MACE-MPA-0 (machine-learned potential) run on Ag3Cu3Sn2 (space group P-6m2, no. 187) finished: volume = 17.1 Å³ per atom